Calculated properties

At the ωB97M-V/SMD//B3LYP-D4 with no outer waters level, the water-solvated [MoOCl₂(OH)(H₂O)₂] complex (distorted octahedral, doublet) shows an intrinsic atomic orbital (IAO) charge of the Mo atom of 1.60 e, an average IAO charge per Cl ligand of -0.51 e, an intrinsic atomic orbital (IAO) partial charge of the oxo ligand of -0.47 e, a ⟨q_IAO⟩ of the H₂O ligands of 0.16 e, an IAO fragment charge of the hydroxido ligand of -0.42 e and an IAO partial charge of the most positively charged hydrogen atom of 0.449 e.
According to ωB97M-V/SMD//B3LYP-D4 with no outer waters, MoCl₂(OH)₂(H₂O)₂⁻ (aq) (octahedral, quartet) has an intrinsic atomic orbital (IAO) charge of the Mo atom of 1.28 e, an average IAO charge per Cl ligand of -0.67 e, a mean q_IAO per OH ligand of -0.62 e, a ⟨q_IAO⟩ of the H₂O ligands of 0.15 e, an IAO partial charge of the most positively charged hydrogen atom of 0.435 e and a net spin population (α − β) on Mo of 2.80.
At the ωB97M-V/SMD//B3LYP-D4 with no outer waters level, the water-solvated [MoCl₃(H₂O)₃] complex (octahedral, quartet) shows an intrinsic atomic orbital (IAO) charge of the Mo atom of 1.22 e, an average IAO charge per Cl ligand of -0.58 e, a ⟨q_IAO⟩ of the H₂O ligands of 0.18 e, an IAO partial charge of the most positively charged hydrogen atom of 0.442 e and a net spin population (α − β) on Mo of 2.82.
According to ωB97M-V/SMD//B3LYP-D4 with no outer waters, the water-solvated [MoF₃(OH)(H₂O)₂] complex (distorted octahedral, triplet) has an intrinsic atomic orbital (IAO) charge of the Mo atom of 1.83 e, an average IAO charge per F ligand of -0.60 e, a ⟨q_IAO⟩ of the H₂O ligands of 0.17 e, an IAO fragment charge of the hydroxido ligand of -0.36 e, an IAO partial charge of the most positively charged hydrogen atom of 0.446 e and a net spin population (α − β) on Mo of 1.82.
At the ωB97M-V/SMD//B3LYP-D4 with no outer waters level, the [MoO₃(C₆H₄NO₂)(OH)]²⁻ dianion in the aqueous phase (distorted octahedral, singlet, ligand bound by 1 carboxyl O and 1 ring N; ligand, in any protonation state: picolinate) shows an intrinsic atomic orbital (IAO) charge of the Mo atom of 1.79 e, an intrinsic atomic orbital charge on the picolinate ligand of -0.66 e, an average IAO charge per oxo ligand of -0.83 e, an IAO fragment charge of the hydroxido ligand of -0.63 e and an IAO partial charge of the most positively charged hydrogen atom of 0.369 e.
According to ωB97M-V/SMD//B3LYP-D4 with no outer waters, the water-solvated [MoOCl₂(H₂O)₃] complex (distorted octahedral, singlet) has an intrinsic atomic orbital (IAO) charge of the Mo atom of 1.27 e, an average IAO charge per Cl ligand of -0.62 e, an intrinsic atomic orbital (IAO) partial charge of the oxo ligand of -0.55 e, a ⟨q_IAO⟩ of the H₂O ligands of 0.17 e and an IAO partial charge of the most positively charged hydrogen atom of 0.440 e.
According to ωB97M-V/SMD//B3LYP-D4 with no outer waters, the water-solvated [MoOF₄(HF)] complex (distorted octahedral, singlet) has an intrinsic atomic orbital (IAO) charge of the Mo atom of 2.19 e, an average IAO charge per F ligand of -0.47 e, an intrinsic atomic orbital (IAO) charge of the HF ligand of 0.06 e, an intrinsic atomic orbital (IAO) partial charge of the oxo ligand of -0.38 e and an IAO partial charge of the most positively charged hydrogen atom of 0.527 e.
At the ωB97M-V/SMD//B3LYP-D4 with no outer waters level, MoF₅(H₂O)⁻ (aq) (octahedral, triplet) shows an intrinsic atomic orbital (IAO) charge of the Mo atom of 1.90 e, an average IAO charge per F ligand of -0.62 e, a q_IAO(H2O ligand) of 0.18 e, an IAO partial charge of the most positively charged hydrogen atom of 0.444 e and a net spin population (α − β) on Mo of 1.78.
At the ωB97M-V/SMD//B3LYP-D4 with no outer waters level, MoF₆(OH)⁻ (aq) (capped octahedral, singlet) shows an intrinsic atomic orbital (IAO) charge of the Mo atom of 2.30 e, an average IAO charge per F ligand of -0.51 e, an IAO fragment charge of the hydroxido ligand of -0.22 e and an IAO partial charge of the most positively charged hydrogen atom of 0.433 e.
According to ωB97M-V/SMD//B3LYP-D4 with no outer waters, MoO(O₂)₂(OH)⁻ (aq) (roughly pentagonal pyramidal, singlet, ligand bound by 4 O; ligand, in any protonation state: peroxide) has an intrinsic atomic orbital (IAO) charge of the Mo atom of 1.87 e, an average IAO charge per O₂ ligand of -0.90 e, an intrinsic atomic orbital (IAO) partial charge of the oxo ligand of -0.59 e, an IAO fragment charge of the hydroxido ligand of -0.47 e and an IAO partial charge of the most positively charged hydrogen atom of 0.401 e.
At the ωB97M-V/SMD//B3LYP-D4 with no outer waters level, aqueous [MoF(OH)5]²⁻ (octahedral, triplet) shows an intrinsic atomic orbital (IAO) charge of the Mo atom of 1.72 e, a F ligand charge (IAO) of -0.71 e, a mean q_IAO per OH ligand of -0.60 e, an IAO partial charge of the most positively charged hydrogen atom of 0.376 e and a net spin population (α − β) on Mo of 1.84.
According to ωB97M-V/SMD//B3LYP-D4 with no outer waters, the water-solvated [MoO₂(H₂PO₄)₂(H₂O)₂] complex (distorted octahedral, singlet, ligand bound by 2 phosphoryl O, protonated at phosphoryl O ×4; ligand, in any protonation state: phosphate) has an intrinsic atomic orbital (IAO) charge of the Mo atom of 1.89 e, an average IAO charge per H₂PO₄ ligand of -0.53 e, an average IAO charge per oxo ligand of -0.53 e, a ⟨q_IAO⟩ of the H₂O ligands of 0.12 e and an IAO partial charge of the most positively charged hydrogen atom of 0.448 e.